When tetragonal CoHfMnTi (P4mm, No. 99) is calculated with HSE03 (remark: without LO-TO splitting), the highest Γ-point phonon frequency is 332 cm⁻¹.